{"compound": "MoN", "space_group": "P-6m2", "system": "on the lattice of TaN", "method": "DFT-PBE", "density of states at the Fermi level [states/eV per atom]": 0.590, "average band velocity magnitude at EF [10⁵ m/s]": 5.899}
{"compound": "Mg2Cd4BeSe7 (magnesium cadmium beryllium selenide)", "space_group": "#160", "method": "DFT-PBEsol", "hole eff. mass (directional harmonic avg.) [mₑ]": 0.343}
{"compound": "Sr2GdAu8Sn3", "space_group": "Pnnm", "method": "PBE+U", "atomic volume [Å³ per atom]": 23.6}
{"compound": "ordered Sc0.5In0.5N", "space_group": "#166", "method": "LAK", "atomic volume [Å³ per atom]": 12.3}
{"compound": "hafnium dioxide", "space_group": "#137", "method": "HSE06@PBE", "calculated VBM–CBM gap [eV]": 6.36, "experiment": "HfO2 (phase not stated): band gap = 6.0 eV (gate oxide)"}
{"compound": "YSc4N5 (yttrium scandium nitride)", "space_group": "#71", "system": "ε_biax = -3% in the (001) plane", "method": "DFT (LDA)", "calculated VBM–CBM gap [eV]": 0.00}
{"compound": "half-Heusler ScNiSb", "space_group": "#216", "method": "DFT-PBEsol", "lowest zone-center optical phonon frequency (negative if imaginary) [cm⁻¹]": 206.3}
{"compound": "YSc2N3 (yttrium scandium nitride)", "space_group": "#164", "method": "MACE-MPA-0+D3(BJ) (machine-learned potential)", "G_VRH [GPa]": 152.1, "polycrystalline Young's modulus (Hill) [GPa]": 359.8, "C11 [GPa]": 382.9, "C12 [GPa]": 87.21, "C13 [GPa]": 89.21, "C33 [GPa]": 403.4}